Computed values

AB-type thermal ALD of Ru on Ru(0001) (A = Ru(1,3-butadiene)(PhEt), B = N₂H₄) (doses: 10 Pa for 2 s then 100 Pa for 10 s, with 5 s purges, PhEt: ethylbenzene) was studied in a mean-field microkinetic model on r2SCAN+rVV10//rev-vdW-DF2 (worse than guessing on published processes) (remark: this model missed its lab check; the precursor already loosens a ligand as it lands; the model has no sink for the precursor's carbon, so any that stays limits growth; self-limited growth), where its net growth per cycle of ruthenium at a deposition temperature of 400 °C equals 2.6 atoms/nm².